Simulation summary

crystal  space group  system  functional  remark  result
trigonal HfSeTe  P3m1, No. 156  -  r²SCAN+D3(BJ)  -  lattice constant a 3.863 Å; lattice constant c 6.510 Å; density 7.601 g/cm³; mean distance to the nearest neighbour 2.739 Å; mean distance from Hf to its 6 nearest neighbours 2.775 Å
Na2CaPbBr6  R3  -  r2SCAN meta-GGA  -  calculated smallest direct gap 4.396 eV
trigonal yttrium gallium silicide (YGa₂Si₂)  P3̄m1, No. 164  -  DFT (PBEsol)  -  energy of formation -0.36 eV/atom
tetragonal ordered Sn₀.₇₅Ge₀.₂₅O₂  P4̄m2, No. 115  under biaxial strain of +2% in the (110) plane  DD-PBE0  -  calculated smallest direct gap 3.866 eV
monoclinic ordered KMgAs₀.₅P₀.₅  P2₁/m, No. 11  2:2 superlattice  r2SCAN meta-GGA  -  volume 25.8 Å³/atom
cubic intermetallic TiRuIrIn  F4̄3m, No. 216  -  DFT (PBEsol)  without LO-TO splitting  top optical phonon 218 cm-1
wurtzite aluminium antimonide  -  -  RPA@r²SCAN  -  energy relative to the zinc blende structure 6.03 meV/atom
monoclinic ordered CuGaS₀.₅Te₁.₅  C2, No. 5  -  PET-MAD-S 1.6 (machine-learned potential)  -  energy of formation -0.43 eV/atom
TaRu  Pnma  -  rev-vdW-DF2  -  density of states within about 0.2 eV of the Fermi level 0.809 states/eV per atom
tetragonal zirconium ruthenium palladium silicide (ZrRuPdSi₂)  I4̄m2, No. 119  -  DFT-LDA  -  density of states within about 0.2 eV of the Fermi level 0.409 states/eV per atom
trigonal Ir₄S₃OCl₄  P3m1, No. 156  -  HSE06+D3  -  highest zone-centre vibration of the computed cell 537.1 cm⁻¹
triclinic CuGeF₆  P1̄, No. 2  under biaxial strain of -0.5% in the (001) plane  HSE06 hybrid DFT  -  net moment 0.12 μB/atom
K2Na2HfTe4  C222  -  MS0  -  mean electron mass 1.19 m_e
rhombohedral CdLu₂SiO₆  R3̄, No. 148  -  r2SCAN meta-GGA  -  lowest optical phonon at the zone centre (negative if imaginary) 109.8 cm⁻¹; mean electronic relative permittivity 4.032; long-wavelength refractive index (mean over directions) 2.008; birefringence (extraordinary less ordinary index) -0.099
tetragonal silver indium ditelluride  I4̄2m, No. 121  under biaxial strain of +1% in the (110) plane  GAM  -  lowest optical phonon at the zone centre (negative if imaginary) 35.30 cm⁻¹
tetragonal sodium rubidium selenide (NaRbSe)  P4/nmm, No. 129  -  SCAN  -  calculated smallest direct gap 1.947 eV
HfV3C2N2  Pmmm  -  PET-MAD-S 1.6 (machine-learned potential)  -  volume 9.8 Å³/atom
cubic intermetallic Hf₃In  Pm3̄n, No. 223  at 6 gigapascals  SG4  -  density of states within about 0.2 eV of the Fermi level 0.808 states/eV per atom
Bi2O2S  P-3m1  -  DD-RSH-CAM  -  calculated smallest direct gap 2.930 eV
tetragonal intermetallic Mo₂Rh  I4/mmm, No. 139  -  PBEsol+DMFT  -  largest lasting moment of a d shell in the paramagnet 0.031 μB; largest instantaneous moment of a d shell 1.763 μB; mass enhancement of the quasiparticles 1.121
cubic Al₂VAsO₈  F4̄3m, No. 216  -  DD-RSH-CAM  -  calculated band gap 6.73 eV
monoclinic Ag₂CdGeSeSTe₂  Cm, No. 8  -  BLYP  doubtful: it includes the strain energy of another functional's geometry  energy of formation -0.24 eV/atom
cubic intermetallic MgScRuCu  F4̄3m, No. 216  -  DFT-LDA  -  volume 14.8 Å³/atom
Pb2ZnS3  Immm  -  r2SCAN meta-GGA  -  energy of formation -0.62 eV/atom